## 2.65 nm HfO2 film on 0.5 nm SiO2 with a top electrode of TiN, 2 N in the oxygen atomic layer and 4 Pt in the contact layer
PBEsol rigid separation results
W_sep: 4.31 J m-2